DFT results

r2SCAN with HSE06 band edges run on CoSi on top of β-Ga2O3(001) (remark: this method failed its lab check) finished: electron barrier = 0.69 eV, hole barrier = 3.49 eV
r2SCAN+rVV10 with HSE06 band edges run on X1 oxyorthosilicate-structured La2SiO5(100) with a Pb(111) overlayer finished: electron barrier = 2.83 eV
r2SCAN with HSE06 band edges run on Be on top of α-Ga2O3(0001) (remark: this method failed its lab check) finished: electron barrier = -0.19 eV, hole barrier = 4.81 eV
r2SCAN+rVV10 with HSE06 band edges run on monolayer ZrSe3 on In(001) (remark: the sheet didn't stay whole; this method failed a lab check: a barrier's change between two contacts, against spectra) finished: electron barrier = 0.496 eV, hole barrier = 0.728 eV
r2SCAN+rVV10 with HSE06 band edges run on Ba2MgWO6(111) with a monoclinic MoO2(100) overlayer (remark: this method failed a lab check: a barrier's change between two metals on one substrate) finished: electron barrier = 1.93 eV, hole barrier = 2.36 eV
r2SCAN+rVV10 with HSE06 band edges run on WSi2N4 monolayer on an Au(110) electrode (remark: this method failed a lab check: a barrier's change between two contacts, against spectra) finished: electron barrier = 1.304 eV, hole barrier = 1.39 eV
r2SCAN+rVV10 with HSE06 band edges run on NiF2(101) with a W5Si3(101) overlayer (remark: this method failed a lab check: a barrier's change between two metals on one substrate) finished: electron barrier = 2.50 eV, hole barrier = 3.49 eV
HSE run on Se_N at the Pt(001)/GaN(0001) interface, 1.42×10¹⁴/cm² (remark: the cell has a built-in field; a lone dopant may differ; an idealized interface; the same calculation in r2SCAN failed its lab check on Si and Ge) finished: electron barrier = 1.81 eV, hole barrier = 1.39 eV
r2SCAN+rVV10 with HSE06 band edges run on trigonal SiO2(01-11) with a CuAl2(110) overlayer (remark: this method failed a lab check: a barrier's change between two metals on one substrate) finished: electron barrier = 3.02 eV, hole barrier = 4.85 eV
r2SCAN with hybrid band edges run on amorphous Ba0.8Ti0.2O1.2 on GaN (remark: a learned potential made the glass; this method failed a lab check: barrier for electrons) finished: electron barrier = 1.279 eV
r2SCAN with HSE06 band edges run on TaN on top of In2AsP(001) (remark: this method failed a lab check: a barrier's change between two contacts on one III–V crystal; this method failed a lab check: a barrier's change between two nitrides or other such compounds on Si or Ge) finished: electron barrier = 0.06 eV, hole barrier = 0.69 eV
r2SCAN+rVV10 with HSE06 band edges run on α-In2Se3 monolayer (octahedral In down) on a Pt3Sn(111) electrode (remark: this method failed a lab check: a barrier's change between two contacts, against spectra) finished: electron barrier = -0.328 eV, hole barrier = 1.865 eV